As measured, unstrained AlMn (τ, P4/mmm) has an ordered moment of 1.94 μB (for Mn). Calculations on AlMn [P4/mmm] ((001) biaxial strain, ε∥ = +2.4%, ε⊥ = 0) with r2SCAN (remark: not the ground state) yield a N(E) within ~0.4 eV of EF of 1.130 states/eV per atom and a maximum local spin moment of 2.880 μB.
With PBEsol, we obtain for HgMg3Se2Te2 [R3m] a formation enthalpy of -0.80 eV atom⁻¹.
With AM05, we obtain for TaPdHg2 [P4/mmm] a N(E) within ~0.2 eV of EF of 1.032 states/eV per atom and an average band velocity magnitude at EF of 3.235 10⁵ m/s.
With HSE06, we obtain for VGaF3 [Pm-3m] (-1% biaxial strain parallel to (001)) a V/N of 14.0 Å^3/atom.
With r2SCAN+SOC, we obtain for Na2Co2TeO6 [C2/m] (remark: doubtful: the cells may differ in a second way, such as a distortion that only some of them made, so their differences needn't come from the stated change) a computed band gap of 0.43 eV.
Calculations on Pb2Si2CGe3 [Cmm2] with PET-OMAD-S (machine-learned potential) yield a V/N of 22.7 Å^3/atom.
With rev-vdW-DF2, we obtain for elemental nitrogen (N) [P-1] (+1.5% strain along [010], no Poisson relaxation) an E_strained − E_unstrained of -0.354 meV atom⁻¹ and a uniaxial tensile stress (negative in compression) of 0.083 GPa.
With r2SCAN, we obtain for V2Mn4GeSi [P4/mmm] (P4/mmm order with 33% unlike pairs) a V/N of 11.4 Å^3/atom.
With WC, we obtain for RuWPtAl [F-43m] a N(E) within ~0.2 eV of EF of 1.139 states/eV per atom and an average band velocity magnitude at EF of 2.139 10⁵ m/s.
Calculations on FeRh2In3 [P4/mmm] with vdW-DF-cx (remark: not the ground state) yield a net magnetic moment μ of 0.38 μB/atom.
With HSE06, we obtain for RhCoPtAl [Pmmm] (spin spiral, turn angle 120°) (remark: doubtful) a total energy relative to the calculation initialised with parallel magnetic moments of -40.41 meV per Co atom.
Calculations on Hf2VC2N [Imm2] with r2SCAN yield a formation enthalpy of -1.13 eV atom⁻¹.
When HgS (F-43m) is measured, the formation enthalpy is -53.6 kJ/mol (black, cubic). With PBEsol, we obtain for β-mercury(II) sulfide a formation enthalpy of -0.32 eV atom⁻¹.
With r2SCAN+D3(BJ), we obtain for TaWV2S8 [P3m1] a computed band gap of 0.00 eV.
Calculations on CaCePd2As2 [Pmma] (-1.6% [001] uniaxial strain) with PBEsol yield a V/N of 20.2 Å^3/atom.
With r2SCAN, we obtain for ordered Pb2SnS1.5Te1.5 [P3m1] a V/N of 29.8 Å^3/atom.
With r2SCAN, we obtain for MoCr2AlC2 [P6_3/mmc] a density ρ of 6.037 g/cm3, an avg. NN distance rNN of 2.137 Å, a lattice parameter along the a axis of 3.007 Å, a lattice parameter c of 17.62 Å and a mean distance d_avg of the 6 nearest atoms from the Mo site of 2.197 Å.
With r2SCAN+D3(BJ)-ATM, we obtain for C5H4N2O2 [P2_1/m] (remark: doubtful) a harmonic average of the effective mass of holes over crystal directions of 8.182 m₀.
With r2SCAN, we obtain for La4NiO8 [Cmmm] (+1% strain along [001], no Poisson relaxation) an E_strained − E_unstrained of 0.674 meV atom⁻¹ and a uniaxial tensile stress (negative in compression) of 1.915 GPa.
With HSE06, we obtain for BaAgSb [P-6m2] (remark: doubtful: it includes the strain energy of another functional's geometry) a formation enthalpy of -0.92 eV atom⁻¹.
With HSE06+D3, we obtain for CIN [R3m] (at 2 GPa) a V/N of 22.8 Å^3/atom.
Calculations on ordered NaIn0.5Al0.5Te2 [I-4] with WC yield a frequency of the lowest Γ-point optical mode (negative values denote imaginary frequencies) of 35.47 cm^-1.
With r2SCAN, we obtain for HfSc2Zn3 [P4/mmm] a V/N of 18.2 Å^3/atom.
Calculations on Cs3Rb2CuSbAs [R3m] with PET-OMat-S (machine-learned potential) yield a V/N of 41.1 Å^3/atom.